Within B3LYP-D4/C-PCM with 12 explicit outer waters, the [CdCl(OH)(H2O)4] species in an aqueous medium (octahedral structure, 2S + 1 = 1) is found to have a mean Cd–Cl bond distance of 2.566 angstrom, an average Cd–OH bond length of 2.252 angstrom, a mean Cd–O(aqua) distance of 2.421 angstrom, a number of H-bonds donated to outer-shell waters of 9 and a number of hydrogen bonds accepted from outer-sphere water molecules of 6.
Within B3LYP-D4/C-PCM with 12 explicit outer waters, the [CdCl2(H2O)4] species in an aqueous medium (octahedral structure, 2S + 1 = 1) is found to have a mean Cd–Cl bond distance of 2.648 angstrom, a mean Cd–O(aqua) distance of 2.388 angstrom, a number of H-bonds donated to outer-shell waters of 8 and a number of hydrogen bonds accepted from outer-sphere water molecules of 8.
aqueous-phase [CdCl(H2O)5]+ (octahedral structure, 2S + 1 = 1) was studied in B3LYP-D4/C-PCM with 12 explicit outer waters, where its mean Cd–Cl bond distance equals 2.595 angstrom, its mean Cd–O(aqua) distance equals 2.372 angstrom, its number of H-bonds donated to outer-shell waters equals 10 and its number of hydrogen bonds accepted from outer-sphere water molecules equals 5.